Computed values

K2IrAgH6 (P-3m1) by r2SCAN meta-GGA -> magnitude of the Ir quadrupole coupling constant 196 MHz, highest zero-field quadrupole resonance frequency of the Ir nuclei 97.8 MHz
Rh2CrIn (I4/mmm) by r2SCAN + SOC -> orbital moment μ_L of Rh for spins parallel to [0 1 0.04] 0.018 μB, orbital moment μ_L of Cr for spins parallel to [0 1 0.04] 0.023 μB, μ_orb of Cr (spins ∥ a) 0.018 μB
Ni4IrPt4 (I4/mmm) by r2SCAN + SOC -> orbital moment per Ni atom (M ∥ c) 0.039 μB, orbital moment per Ir atom (M ∥ c) 0.136 μB, orbital moment per Pt atom (M ∥ c) 0.097 μB, μ_orb of Ni (spins ∥ a) 0.004 μB, μ_orb of Ir (spins ∥ a) 0.209 μB, μ_orb of Pt (spins ∥ a) 0.106 μB
PtTeSe/Bi2Te2Se vdW heterojunction by r2SCAN+rVV10 with HSE06 band edges (remark: this method failed a lab check: barrier for holes) -> valence band offset of Bi2Te2Se with respect to PtTeSe -0.032 eV
Sc4C3(110)/copper germanium sulfide (010) stack by r2SCAN+rVV10 -> separation work 2.21 J/m², dipole-induced potential shift at the interface -1.97 eV
Ba2Mg3Ag2 (C2/m) by r2SCAN meta-GGA -> electric field gradient V_zz at Ba -7.17 ×10²¹ V/m², EFG asymmetry (Ba) 0.94, magnitude of the Ba quadrupole coupling constant 40.9 MHz, highest zero-field quadrupole resonance frequency of the Ba nuclei 23.2 MHz, electric field gradient V_zz at Ag 9.19 ×10²¹ V/m², EFG asymmetry (Ag) 0.40
C17H16HgO2S2 (P21) by r2SCAN+rVV10 -> electric field gradient V_zz at Hg -79.1 ×10²¹ V/m², EFG asymmetry (Hg) 0.24, magnitude of the Hg quadrupole coupling constant 740 MHz, highest zero-field quadrupole resonance frequency of the Hg nuclei 374 MHz
RhPd15Cu4 (P4/mmm) by r2SCAN + SOC -> orbital moment per Rh atom (M ∥ c) 0.101 μB, μ_orb of Rh (spins ∥ a) 0.117 μB
AgGa2AsSe2 (I-4m2) by GW (G0W0@r2SCAN) -> theoretical bandgap 0.99 eV
Ag3Mg2RuO6 (C2/m) by r2SCAN + SOC -> Ru orbital magnetic moment (spin quantization axis along [304]) -0.007 μB, orbital moment μ_L of Ru for spins parallel to [1 0 −0.24] -0.010 μB
Mg2AuAlSe4 (I-42m), Au-197 Mossbauer data by r2SCAN+rVV10 -> quadrupole splitting ΔE_Q of Au 0.83 mm/s, electric field gradient V_zz at Au 7.85 ×10²¹ V/m², EFG asymmetry (Au) 0.00
Pbca ZnSb(010) on C2/m BiS2(10-1) by r2SCAN+rVV10 -> separation work 0.66 J/m², dipole-induced potential shift at the interface -0.79 eV
Rb2LiVS4 (Fddd), neutral S vacancy, S-rich by r2SCAN+rVV10 -> change in net magnetic moment 2 μB
sodium hexanitroiridate(III) (Na3Ir(NO2)6) (R-3m), Ir-193 Mossbauer data by r2SCAN meta-GGA -> quadrupole splitting ΔE_Q of Ir -0.15 mm/s, electric field gradient V_zz at Ir -0.96 ×10²¹ V/m², EFG asymmetry (Ir) 0.00
SrZnMnSe3 (Cmcm) by r2SCAN meta-GGA -> average spin moment per Mn atom including induced moments 5 μB
TmCrO4 (I4122) by r2SCAN+U -> one-dimensional r.m.s. amplitude of vibration of thulium atoms at 298 K 0.067 angstrom, one-dimensional r.m.s. amplitude of vibration of chromium atoms at 298 K 0.064 angstrom, one-dimensional r.m.s. amplitude of vibration of oxygen atoms at 298 K 0.093 angstrom
Ba2SrAu (Cmcm), 197Au Mössbauer spectrum by r2SCAN meta-GGA -> quadrupole splitting ΔE_Q of Au -2.33 mm/s, electric field gradient V_zz at Au -20.2 ×10²¹ V/m², EFG asymmetry (Au) 0.73
ordered Mg0.5Cd0.5Se (P3m1) by r2SCAN+rVV10 -> 298 K rms displacement ⟨u_c²⟩^(1/2) of magnesium atoms 0.138 angstrom, rms displacement of Mg perpendicular to c at 298 K 0.128 angstrom, 298 K rms displacement ⟨u_c²⟩^(1/2) of cadmium atoms 0.147 angstrom, rms displacement of Cd perpendicular to c at 298 K 0.143 angstrom, 298 K rms displacement ⟨u_c²⟩^(1/2) of selenium atoms 0.127 angstrom, rms displacement of Se perpendicular to c at 298 K 0.125 angstrom
Sr2CeIrO6 (P21/c) by r2SCAN meta-GGA -> magnitude of the Ir quadrupole coupling constant 491 MHz, highest zero-field quadrupole resonance frequency of the Ir nuclei 246 MHz
Ba3Ag2Ga4 (C2/m) by r2SCAN meta-GGA -> electric field gradient V_zz at Ag 8.73 ×10²¹ V/m², EFG asymmetry (Ag) 0.37
InAl2As3 (Cc), Mn_In, in the growth that favours it most by r2SCAN+rVV10 with HSE06 band edges -> formation energy for E_F in the middle of the band gap 0.64 eV
amorphous TiO2, Ni on Ti's site, mean over sites, Fermi level at the valence band's top, against fcc Ni and ω-Ti by r2SCAN meta-GGA (remark: the same calculation in HSE06 failed its lab check; a learned potential made the glass) -> formation energy E^f[X^q] at q = -1 9.18 eV, formation energy E^f[X^q] at q = -2 10.48 eV, formation energy E^f[X^q] at q = -3 13.52 eV
NaCu3F8 (C2/m) by r2SCAN meta-GGA -> Cu 3d electron count per atom (filled states) 9.0, band center ε_3d − E_VBM of occupied Cu states -3.13 eV, F 2p electron count per atom (filled states) 5.7, band center ε_2p − E_VBM of occupied F states -4.27 eV
4H-silicon carbide, (Al_Si–B_C) defect complex by HSE06 hybrid DFT -> total magnetization for charge state q = +4 0 μB, total magnetization for charge state q = 0 0 μB, total magnetization for charge state q = -1 1 μB, total magnetization for charge state q = -2 0 μB